compound	method	result
O<sub>2</sub> on Ru(0001) precovered with 3/4 ML O under -3% strain	r2SCAN (VASP)	activation barrier for dissociation of O<sub>2</sub> 0.86 eV; dissociative adsorption energy of O<sub>2</sub> -2.34 eV; work function Φ before O<sub>2</sub> reaches the surface 6.44 eV
O<sub>2</sub> on 1 ML Zn/Os(0001) (clean surface, -4.9% strain)	PET-MAD (a learned potential)	activation barrier for dissociation of O<sub>2</sub> 0.00 eV; dissociative adsorption energy of O<sub>2</sub> -5.67 eV
O<sub>2</sub>/Nb(110) system at 1/2 ML O precoverage	BEEF-vdW (Quantum ESPRESSO)	activation barrier for dissociation of O<sub>2</sub> 0.00 eV; dissociative adsorption energy of O<sub>2</sub> -7.97 eV; work function Φ before O<sub>2</sub> reaches the surface 5.16 eV
O<sub>2</sub> on 1 ML Zn/Co(0001) (clean surface, +2.6% strain)	PET-MAD (a learned potential)	activation barrier for dissociation of O<sub>2</sub> 0.00 eV; dissociative adsorption energy of O<sub>2</sub> -5.19 eV